Computed values

| compound | space group | functional | result |
|---|---|---|---|
| I2 Mn1 Ni1 | R3m | r2SCAN+rVV10 | cell volume per atom 27.8 Å^3/atom |
| F3 O3 Ta1 Zr1 | R3 | r2SCAN meta-GGA | E_form -3.58 eV atom⁻¹ |
| F3 H4 N1 Ni1 | I4/mcm | r2SCAN meta-GGA | largest local moment 1.69 μ_B; μ_0M_s 0.00 T; E(lowest non-FM order) − E(FM) -102 meV per magnetic atom |
| Cu2 Li2 P2 Sr1 | P6_3/mmc | HSE06 hybrid DFT | theoretical energy band gap 0.07 eV |